vdW-DF-cx run on Hf₂Ti₃N₄ (P-3m1, #164) finished: density of states N(E) averaged over approximately EF ± 0.2 eV = 0.495 states/eV per atom
HSE06 run on LuSc₂N (R-3m, #166) finished: density of states N(E) averaged over approximately EF ± 0.2 eV = 1.037 states/eV per atom, mean Fermi velocity ⟨vF⟩ = 2.165 10⁵ m/s, elastic tensor component C11 = 117.5 GPa, elastic tensor component C12 = 63.73 GPa, elastic tensor component C13 = 51.09 GPa, elastic tensor component C33 = 130.8 GPa